Computed values

- orthorhombic In4GaTe4Se in Imm2, No. 44, (1 0 0) facet, t_film = 4.3 Å: DFT (PBEsol) work function Φ 4.81 eV
- orthorhombic Sr3Rh8B6 in Fmmm, No. 69, substitutional Ga on the B site (GaB) (5-fold site), 1/12 substitution: vdW-DF3-opt1 density of states within about 0.4 eV of the Fermi energy 0.290 states/eV per atom